DFT results

At the GLLB-SC level, GaBiO3 (R3c) (-0.75% equibiaxial strain in (0001)) shows a calculated smallest direct gap of 5.290 eV.